Calculated properties

Calculations on substitutional N on the O site in amorphous In-Zn-O (In:Zn = 1:5) (EF at the CBM, chemical potentials referenced to ½N2 and ½O2) with HSE (remark: a learned potential made the glass; not checked against measurements, and a related check on crystals missed; a single hole may be bound too weakly) yield a formation energy spread (1σ) over sites at charge 0 of 0.13 eV.
Calculations on an O atom (bonded to 1 In, 1 Ga and 2 Zn; 3.01 Å from the defect) at interstitial H (charge -1; as a hydroxyl; nearest metals Zn at 2.3 Å, Zn at 2.5 Å, In at 2.5 Å, In at 2.8 Å and Ga at 3.0 Å) in amorphous phase of In-Ga-Zn-O with 3:1:1 cation stoichiometry with HSE06 on r²SCAN geometries (remark: such values missed their lab check; a learned potential made the glass; metals trap two of the electrons, and in HSE06 such forms are almost never as stable as charge +1; includes a lasting rearrangement of the glass) yield a ¹⁷O quadrupole coupling C_Q (eQV_zz/h) of -3.02 MHz.
With r²SCAN+rVV10, we obtain for the etch step *AlI + *I → AlI2(g) (the Al is an adatom, and takes I from the terrace) on Al(111) with 0.9 I per nm² on its terrace (1.10 nm² cell) (remark: not checked against measurements; the open-shell product is less sure; the saddle may be that of another motion) an overall barrier height with desorption, max(Ej − Ei) for state j after state i of 2.43 eV.
With dielectric-dependent range-separated hybrid r²SCAN, we obtain for adjacent S vacancies on opposite sides of the layer in free-standing monolayer 1T-PtS2 an equilibrium charge state at midgap of 0.00 e, a stable charge state, max. of 1 e and a lower limit of the stable charge-state range of -1 e.
Calculations on S on O's site in monoclinic ZrO2 (space group P21/c) (on the O site with 3 Zr neighbours at a mean 2.09 Å, net spin 1 μB at charge +3 and 0 μB at charge +2, in a metastable form at charge +2) with HSE (remark: it has rearranged away from the named sites; one charge is never the lowest (negative U); such barriers missed their lab check, and real ones can be far lower) yield an Eb,n (classical, CC diagram, q = +3 before capture) of 2.17 eV and a Marcus barrier for conduction-band electron capture by the +3 charge state of 2.38 eV.
With r²SCAN, we obtain for Pca2₁ ZrO2 with 6.25% Sc on cation sites, compensated by vacancies on 1.56% of O sites ((111)-oriented film at -1% epitaxial strain, biaxial, one Zr30Sc2O63 special quasirandom structure, uniform switching through the Pbcm phase, oxygen ions passing through the cation planes) (remark: the same calculation in r2SCAN+rVV10 missed its lab check; real films switch at far lower fields) a theoretical intrinsic coercivity from the steepest slope of the polarization-reversal path, forward of 15.3 MV/cm and an ideal coercive field from the steepest point of the switching energy profile, backward of 14.7 MV/cm.
Calculations on a free-standing 3 nm thick (100) film of NiAl (space group Pm-3m) (21 atomic layers, both faces Al-terminated) with RPBE on rescaled r²SCAN geometries (remark: not checked against measurements) yield a formation energy per atom relative to the bulk compound at 0 K (chemical potential of excess atoms taken from aluminum metal) of 0.065 eV atom⁻¹ and an E_excess/A_nominal at 0 K (surplus atoms vs. metallic Al) of 1.28 J/m2.
Calculations on Sc_Al–V_N pair at the 180° (10-10) DW in wurtzite-phase AlN ({10-10} inversion domain boundary, IDB* structure, charge state q = +1, defect at (0.333, 0.667, 0) and (0.667, 0.333, 0) in fractions of the nonpolar parent cell, defect coverage one per 93 Å²) with r²SCAN+rVV10 yield a shortest Sc bond length at the most stable site at the domain wall of 2.00 angstrom, a Bader charge on Sc at the lowest-energy domain-wall site of 1.80 e, a smallest Sc bond length, lower-energy domain of 2.01 angstrom and a q_Bader(Sc) in the preferred domain of 1.79 e.
Calculations on HfPtSi (space group Pnma) (r2SCAN structure, axes b < a < c) with GGA-PBEsol yield a ballistic-limit conductance per cross-sectional area, current crossing the (001) plane of 0.0469 ×10¹⁵ S/m², a ballistic-limit conductance per cross-sectional area, current crossing the (100) plane of 0.0455 ×10¹⁵ S/m², a ballistic-limit conductance per cross-sectional area, current crossing the (010) plane of 0.0624 ×10¹⁵ S/m², a ballistic-limit conductance per cross-sectional area, current crossing the (110) plane of 0.0601 ×10¹⁵ S/m², a ballistic-limit conductance per cross-sectional area, current crossing the (101) plane of 0.0467 ×10¹⁵ S/m² and a ballistic-limit conductance per cross-sectional area, current crossing the (011) plane of 0.0603 ×10¹⁵ S/m².
Calculations on magnesium substituting for hafnium next to a vacancy on the oxygen sublattice in o-hafnium oxide (space group Pca21) (minimum-energy configuration at every charge state) with DD-r²SCAN (remark: not checked against measurements) yield a relaxation volume in charge state -2 with the Fermi level at the valence band maximum of -0.7 Å^3, a relaxation volume in charge state -2 with the Fermi level at the conduction band minimum of -4.3 Å^3, a dΔE_f/dε for (001) in-plane biaxial strain (positive in tension), q = -2, εF = 0 at the VBM of 9 meV/% and a strain derivative of the defect formation energy under uniaxial tension along [100], charge state -2, Fermi level at the VBM of 40 meV/%.
With r²SCAN, we obtain for the extrinsic stacking fault on (111) in Au (space group Fm-3m) (remark: rough) a normal displacement across the fault (positive for expansion) of 0.04 angstrom.
With DD-PBE0 + transition-state theory with r²SCAN prefactors, we obtain for interstitial H in amorphous In2O3 (180-atom sample no. 5) (remark: a learned potential made the glass; the activation energy is too high, to judge by measurements) a diffusion activation energy of the defect (charge state +1, 100–400 °C) of 1.31 eV and a log10 of the diffusion pre-exponential factor D0 in cm²/s, charge state +1, 100 to 400 °C of -1.0.